Computed values

crystal  symmetry  case  theory  remark  result
orthorhombic Al1 As1 Ga1 In1 P2  Pmm2  superlattice period 1 + 1  MS2  -  volume 22.9 Å³/atom
PdPtAu2  P-6m2  1 + 1 superlattice  DFT (r2SCAN)  -  density of states within about 0.4 eV of the Fermi level 0.586 states/eV per atom
rhombohedral Bi1 P1 Sc2  R3̄m  -  PET-OMat-S (machine-learned potential)  -  bulk modulus 74 GPa
trigonal ordered Hf₀.₅Ti₀.₅SeTe  P3m1  -  r²SCAN+D3(BJ)  -  formation energy -1.16 eV/atom
ordered In₀.₅Ga₀.₅S  -  2D slab, bilayer, parallel stacking, S over Ga  PBE+D3(BJ)  doubtful  electron affinity 4.32 eV
orthorhombic As2 I2 S1 Se1  Pmn2₁  -  PET-MAD-S 1.6+D3(BJ) (machine-learned potential)  -  volume 28.3 Å³/atom
magnesium iodide  -  2D slab  r²SCAN+D3(BJ)  -  electron affinity 2.38 eV
monoclinic ordered Zr₀.₅Ti₀.₅Cl₄  P2  superlattice period 1 + 1  DFT-LDA  -  formation energy -1.95 eV/atom
CuAu-ordered GaAs₀.₅P₀.₅  -  superlattice period 1 + 1  DFT (r2SCAN)  -  volume 21.7 Å³/atom
Br1 Cl1 Pt1  -  2D slab  PBE+D3(BJ)  -  formation energy 0.08 eV/atom
orthorhombic Al1 Ir2 Mg1 Y2  Pmma  superlattice period 1 + 1  DFT (PBEsol)  -  density 9.152 g/cm³; mean distance to the nearest neighbour 2.755 Å; lattice constant a 5.389 Å; lattice constant b 5.703 Å; lattice constant c 7.245 Å; mean distance from Al to its 6 nearest neighbours 2.645 Å
YInAlN3  P3m1  -  DFT (PBEsol)  -  hole mass (harmonic mean over directions) 0.710 m_e
tetragonal Al1 Ga1 N6 Sc4  P4/mmm  superlattice period 1 + 1  DFT (PBEsol)  doubtful: the gap is so narrow that the bands may be inverted  electron effective mass 0.21 m_e
Ti2CoCu  P4/nmm  -  BLYP  -  calculated band gap 0.00 eV
MgCdPbZnTe4  Cm  1 + 1 superlattice  DFT (PBE)  -  mean distance from Cd to its 4 nearest neighbours 2.878 Å; mean distance from Pb to its 4 nearest neighbours 3.128 Å
orthorhombic As1 Ge1 P1 Zn1  I2₁2₁2₁  superlattice period 1 + 1  r²SCAN+D3(BJ)  -  calculated band gap 1.20 eV